First-principles data

* In_Zn-doped Zn2SnO4 (P4122) at 12.5% site fraction, 3.1×10²¹ In/cm³, periodically repeated neutral dopants, site with 4 O neighbors and point symmetry 2, r2SCAN lattice constants of the pristine host, no SOC: r²SCAN (remark: not checked against measurements; another form is close in energy, and other methods may prefer it; the Fermi level is uncertain) Fermi energy EF above the conduction-band minimum (CBM) 1.899 eV
* adsorbate-free Mo(110), band of the C-H stretch of CH2 bonded to three Mo (the higher in wavenumber of 2 such; one mode per cell) at the reacting site after the step Me* → CH2* + H* (earlier: Me is adsorbed alone), lateral cell size 1.1 nm²: PBEsol (remark: the product may have lower forms) mean bond distance of the stretching bonds 1.107 Å
* (101) surface of α-cristobalite SiO2 with a single-silanol density of 4.9 nm⁻², O atom (in CH3O3Zn; bonded to 2 O) of the adsorbed product of the step O-ZnMe* + O3 → O-Zn(OOOMe)* (earlier: ZnMe2 binds at O-H and loses Me as CH4), adsorption density 0.61 nm⁻²: PBEsol ΔSCF on r2SCAN+rVV10 geometries (remark: not checked against measurements; the product may have lower forms; less sure, as electrons probably drifted into a level that the hole pulls down) core-level O 1s binding-energy shift relative to O bonded to 2 O in gaseous O3 -6.72 eV
* bare Si(111), with adatoms and rest atoms (2×2), surface Si atom (bonded to 3 Si, and to Cl of the adsorbate; 0.2 Å above the adsorbate-free surface's top heavy atom) beside reacted SiCl4 (split into Cl3Si (on Si) and Cl (on Si)), coverage 0.65 per nm²: HSE06 ΔSCF on r2SCAN+rVV10 geometries (remark: its lab check passed, but had no case like this; the real surface's full reconstruction is left out; other products may be lower) Si 2p3/2 binding energy (referenced to the vacuum level of the adsorbate-free surface, calibrated to one measured line) 105.14 eV, Si 2p3/2 binding energy shift relative to the substrate peak 1.04 eV